First-principles data

La2RhPdGe4 in Amm2, (110) surface, 7.7 Å film by r2SCAN => mean distance to the nearest neighbour 2.613 Å, distance between the film's outermost nuclei 6.183 Å, shortest distance between two atoms 2.363 Å
M'-type ytterbium tantalate, (010) face, 16.0-Å-thick slab by PBEsol => surface energy 0.8 J/m²
Ir2Si in Fm-3m, #225, (111) face, 12.9-Å-thick slab by HSEsol => calculated band gap 0.0 eV
Ca3Au2AgIn3 in P31m, #157, neutral Au_In, 27-atom host supercell, chemical potentials taken from the elemental phases by r²SCAN+D3(BJ)+SOC (remark: doubtful: it includes the strain energy of another functional's geometry) => defect formation energy 0.1 eV